Calculated properties

When TaRhNi<sub>2</sub> (space group P4/mmm) is calculated with HSE06 hybrid DFT, the electronic density of states near the Fermi level (within about 0.2 eV) is 0.165 states/eV per atom, the mean Fermi velocity ⟨v<sub>F</sub>⟩ is 4.331 10⁵ m/s, the isotropic shear modulus μ (Hill approximation) is 124.1 GPa, the modulus of elasticity (Hill average) is 320.6 GPa, the elastic constant C<sub>11</sub> is 391.1 GPa and the elastic constant C<sub>12</sub> is 218.3 GPa.